Simulation summary

optB88-vdW//rev-vdW-DF2 predicts that SiH2Cl2* dissociation into SiH2Cl* and Cl* on Si-terminated Mo3Si(110) with 5.9 preadsorbed I atoms per nm² (in-plane cell area 1.35 nm²) (remark: the same calculation in rev-vdW-DF2 missed its lab check on clean surfaces' barriers; the saddle has no imaginary mode on a rigid slab; the layer rearranges into a higher form than its reference, and a lower one may exist; DFT didn't follow the whole path) has a reverse reaction barrier with respect to separately adsorbed products of 0.52 eV.
rev-vdW-DF2 predicts that the surface step H2* + F* → HF* + H* on an Ir(211) slab carrying 14.6 preadsorbed F atoms per nm² (in-plane cell area 1.09 nm²) (remark: this method missed its lab check on clean surfaces' barriers; an adsorbed state may be short-lived; the layer rearranges into a lower form than its reference; the layer has a lower arrangement that the search missed; the layer rearranges into a higher form than its reference, and a lower one may exist; the top lies below the separated reactants or products) has a reverse reaction barrier with respect to separately adsorbed products of 1.56 eV.
optB88-vdW//rev-vdW-DF2 predicts that the elementary step SiH2I2* → SiHI2* + H* on the F-precovered (5.1 per nm²) Si-terminated IrSi(011) surface, axes b < a < c (in-plane cell area 1.57 nm²) (remark: the same calculation in rev-vdW-DF2 missed its lab check on clean surfaces' barriers; the saddle is mainly another motion than the bond's breaking) has a reverse reaction barrier with respect to separately adsorbed products of 1.60 eV.
rev-vdW-DF2 gives the elementary step *SiHCl3 → *SiHCl2 + *Cl on Si-terminated C54-TiSi2(111) in the presence of 3.7 preadsorbed N(CH3)2 per nm² (in-plane cell area 1.36 nm²) (remark: this method missed its lab check on clean surfaces' barriers; the layer rearranges into a higher form than its reference, and a lower one may exist; the barrier may be too high, as the path starts above the reactants' lowest state; the surface itself rearranges; only an estimate, as no saddle converged) a reverse reaction barrier with respect to separately adsorbed products of 1.38 eV.